First-principles data

We ran DFT-PBEsol on Ga1 Hf6 Si1 (space group P-6m2, #187) and found that its ΔEf is -0.29 eV/atom.
We ran DFT-r2SCAN on Co10 Cu2 Mo1 W3 (space group P4/mmm, #123) (P = 7.5 GPa) and found that its lattice parameter along the a axis is 5.132 angstrom, its c is 6.877 angstrom, its density is 12.51 g/cm^3, its mean NN distance is 2.495 angstrom, its shortest Co–X distance (X in the first shell) is 2.491 angstrom and its longest Co bond length in the first coordination shell is 2.569 angstrom.
When BiSbCrO5 (space group P-1) is calculated with PBE+U, the lattice parameter along the a axis is 5.297 angstrom, the lattice parameter b is 6.689 angstrom and the c is 7.665 angstrom.
We ran DFT (LDA) on ordered Mg0.5Cd0.5S (space group P3m1, #156) and found that its volume per atom is 22.9 A^3/atom.